Computed values

Formula	Space group	Method	Result
Al6La4O15	C2/c	r2SCAN+SOC	r2SCAN band gap with spin-orbit coupling 5.09 eV
SnSb2Te3	P-3m1	r2SCAN+rVV10	bulk modulus K 35 GPa
Ag5BiO4	P2_1/c	r2SCAN	effective mass of electrons 2.60 mₑ
CuMnPdPt	F-43m	r2SCAN	mean Mn Bader volume 10.0 Å³; mean Pd Bader volume 16.1 Å³; mean Pt Bader volume 19.2 Å³; mean Cu Bader volume 10.9 Å³
FeGaIr2	I4/mmm	r2SCAN	⟨ε2^inter⟩ (800–2500 nm) 14
Cl5Hg2Nb	I4mm	r2SCAN+rVV10	density of electronic states at εF 0.23 per eV per atom
AcLiOS	P4/nmm	r2SCAN	effective mass of electrons 0.55 mₑ
Pd6Pt2Bi	C2/m	r2SCAN	bare Drude plasma energy 4.05 eV; minimum unscreened ħω_p over polarizations 3.39 eV; localised surface plasmon Q factor (−ε1/ε2) for 633 nm light 0.52; solar absorptivity of the opaque material 31 %; fraction of daylight transmitted by a 10-nm-thick film 21 %; hyperbolic spectral bandwidth Δ(ħω) 0.00 eV